crystal & symmetry & theory & near-Fermi-level density of states (DOS, window half-width ≈ 0.2 eV) [states/eV per atom] \\
\hline
Nb$_2$Au$_3$ & I4/mmm, tetragonal & SCAN & 0.619 \\